DFT results

formula; case; method; remark; result
parallel-stacked HfS2 (top)/ZrS2 (bottom) bilayer in the AbC BcA configuration; sites lettered from the bottom, anions in capitals, strained to a common lattice; HSE06 on r2SCAN+rVV10 geometries; not checked against measurements; calculated VBM–CBM gap 1.9 eV
P21/c ZrO2 with 6.25% of the cations replaced by Be, charge-balanced by O vacancies at 3.12% site concentration; stress-free, one quasi-random Zr30Be2O62 cell; HSE06 hybrid DFT; not checked against measurements; calculated VBM–CBM gap (counting any defect levels) 5.3 eV